{"compound": "Ti5Pd3", "space_group": "P4/mmm", "method": "PET-OMat-S (machine-learned potential)", "bulk modulus B0 [GPa]": 137}